DFT results

compound  system  method  result
reactant complex of the gas-phase ligand exchange SiH2(CH3)(N(CH3)2) + AlH3 → SiH3N(CH3)2 + AlH2(CH3)  calculated as a singlet  ωB97X-D3(BJ)  separation of the aluminum and carbon atoms between which the reaction forms a bond 3.48 Å; Mayer bond order of the new Al–C bond made by the reaction 0.00
transition state for the gas-phase ligand-exchange reaction Al(CH₃)₂Cl + GeH₄ → AlH(CH₃)Cl + GeH₃CH₃  singlet-state reaction  ωB97X-D3(BJ)  Al···C separation in the bond undergoing cleavage 2.07 Å; Mayer bond order for the Al-C bond being cleaved 0.69; Ge···H separation in the bond undergoing cleavage 1.83 Å; Mayer bond order for the Ge-H bond being cleaved 0.38; incipient Al–H bond distance 1.65 Å; Mayer bond order between the bond-forming Al and H atoms 0.51
AlH(CH₃)₂ + CH₃SH → AlH(CH₃S)(CH₃) + CH₄ TS (protolysis, gas phase)  singlet-state reaction  ωB97X-D3(BJ)  Al···C separation in the bond undergoing cleavage 2.10 Å; Mayer bond order for the Al-C bond being cleaved 0.70; H···S separation in the bond undergoing cleavage 1.58 Å; Mayer bond order for the H-S bond being cleaved 0.53; incipient Al–S bond distance 2.37 Å; Mayer bond order between the bond-forming Al and S atoms 0.62